Simulation summary

With PBEsol ΔSCF on r2SCAN+rVV10 geometries, we obtain for an N atom (in a molecule with no bond to the surface; bonded to 2 C and Zr; one of 4 alike) of intact adsorbed Zr(NMe2)4 on hydroxylated α-cristobalite SiO2(101) (single silanols, 4.9 OH/nm²) (adsorbed at a surface density of 0.61 × 10¹⁴ per cm²) (remark: its lab check passed, but had no case like this; at best metastable, as a reacted form is lower) a N 1s BE (vs. E_vac of the adsorbate-free surface, one-point calibration to experiment) of 403.67 eV.